Simulation summary

We ran r²SCAN on the 10 O atoms (those within 4 Å of the defect) at an O vacancy (charge 0; the missing O was bonded to 1 In, 1 Ga and 2 Zn; nearest metals Ga at 1.6 Å, Zn at 1.8 Å, In at 2.2 Å, Zn at 2.6 Å and Ga at 3.5 Å) in low-density amorphous InGaZnO4 (5.53 g/cm³) (remark: not checked against measurements; a learned potential made the glass) and found that its mean initial-state ΔE_B(O 1s) relative to the same atoms with no defect is -0.03 eV.